DFT results

When the 24 In atoms in low-density amorphous structure of InGaZnO4 at 5.53 grams per cubic centimetre (defect-free, melt-quenched sample 1) is calculated with r2SCAN meta-GGA (remark: not checked against measurements; a learned potential made the glass), the atom-to-atom spread (1σ) of the initial-state In 1s shift is 0.29 eV, the min. In 1s ΔEB (initial state, vs. mean) is -0.53 eV and the most positive initial-state In 1s chemical shift from the average binding energy of these indium atoms is 0.89 eV.